First-principles data

crystal; symmetry; system; functional; result; observed
K2SbAsF10; P1; -; HSE06; "calculated direct band gap 5.08 eV; calculated SOC-corrected band gap 5.00 eV"; -
Cd2ZnTe3; Cc; -; HSE06 with spin-orbit coupling where it matters, at 300 K; valence-band DOS effective mass md* from HSE06 0.68 m_0; -
Ga2Te3; C2221; -; r2SCAN+rVV10; calculated electronic band gap 0.64 eV; Ga2Te3 (sphalerite, F-43m): band gap = 1.35 eV (298 K)
molybdite (MoO3); -; -; r2SCAN; magnetic moment 0.00 μB/atom; -
ScNb2Os4Al; P4/mmm; (1 1 2)-oriented surface; r2SCAN; surface energy γ 2.88 J/m^2; -
YCu3Al4O12; Im-3; neutral missing O atom (v_O), O-rich; r2SCAN; E_f 2.92 eV; -
Mo5Ge3; I4/mcm; (100) surface; r2SCAN; work function φ 4.05 eV; -
Ag15Ge2P15N32; P1; -; r2SCANh; "electronic contribution to the dielectric constant 5.48; min ω_opt(Γ) 62 1/cm; highest zone-centre vibrational frequency including the LO shift 1159 1/cm"; -
Y2Te2S; R-3m; -; rev-vdW-DF2; magnetic moment 0.00 μB/atom; -
ScNi3; P4_12_12; -; r2SCAN; "modulus of rigidity 71 GPa; Young's modulus 186 GPa"; -
ErAl3Ge3; R-3; (11-26)-oriented surface; r2SCAN; surface energy γ 0.92 J/m^2; -
AgCu3I4; P-43m; -; HSE06 with spin-orbit coupling; calculated electronic band gap 2.31 eV; -